Simulation summary

| Crystal | Space group | System | Functional | Remark | ΔE_f [eV] |
|---|---|---|---|---|---|
| CeRu2P2 | I4/mmm | neutral Ce vacancy, 25-atom cell, μ_i = μ_i(pure element) | DFT-HSE06 | doubtful: it includes the strain energy of another functional's geometry | 1.82 |
| Ga8TeSe5S2 | P3m1 | neutral Se vacancy (site 1 of 5), 48-atom cell, μ_i = μ_i(pure element) | HSE06+D3(BJ) | doubtful: it includes the strain energy of another functional's geometry | 3.40 |